Q: What does PBEsol ΔSCF on HSE06 geometries give for an As atom (bonded to 1 Al at 2.41 Å, 2 Ga at 2.51 to 2.52 Å and 1 As at 2.51 Å; 2.5 Å from the defect's centre; 1.1 Å into the GaAs from the interface) at an As dangling bond (backed by two Ga) (charge +1; 0.8 Å into the GaAs from the interface) in a stack of Al2O3/GaAs(001) stack (As-terminated substrate) (remark: atoms' shifts narrowly missed their lab check; one small model of the interface)?
A: The EB(As 3d, with defect) − EB(As 3d, same atom without defect) is 1.24 eV, the initial-state part of the defect-induced As 3d BE shift (same atom, with vs. without the defect) is 1.31 eV and the screening part of the defect-induced As 3d core-level shift (same atom, with vs. without the defect) is -0.07 eV.

Q: What does HSE06 ΔSCF give for an As atom (bonded to 1 H at 1.52 Å, 1 Ga at 2.50 Å and 1 In at 2.65 Å; bonded to the added H; 0.8 Å into the In0.5Ga0.5As from the interface) at a regular As-As bond with added 2 H (charge 0; 1.2 Å into the In0.5Ga0.5As from the interface) in a stack of Al2O3 on As-terminated In0.5Ga0.5As(001) (remark: atoms' shifts narrowly missed their lab check; one small model of the interface; the alloy is an ordered stand-in; atoms move off their sites)?
A: The ΔBE(As 3d) vs. the interior average of defect-free In0.5Ga0.5As is 0.34 eV.

Q: What does r²SCAN ΔSCF give for a silver interstitial defect in gallium arsenide GaAs (charge +1, atom: As with 4 Ga at 2.46 to 2.54 Å and 1 Ag at 2.88 Å, 2.9 Å from the defect) (remark: such values missed their lab check; one k-point can split like atoms by about 0.3 eV)?
A: The change in arsenic 3d binding energy from its perfect-crystal value is 0.25 eV, the As 3d initial-state CLS vs. defect-free bulk is 0.33 eV and the ΔEB(As 3d) due to final-state effects (vs. the pristine host) is -0.08 eV.

Task: estimate the r²SCAN ΔSCF result for As on Ge's site next to Sb on Ge's site in rutile GeO2 (P42/mnm) (charge 0, atom: As with 6 O at 1.91 to 2.14 Å, part of the defect) (remark: such values missed their lab check).
Answer: As 3d core-level binding energy shift relative to substitutional As on the Ge site in charge state +1 -2.56 eV, initial-state As 3d binding-energy shift with respect to the As_Ge defect with charge +1 -2.83 eV and final-state component of the As 3d CLS (vs. As_Ge with q = +1) 0.27 eV